Calculated properties

K2AgCeBr6 (Fm-3m) / r2SCAN / volume: 37 Å³/atom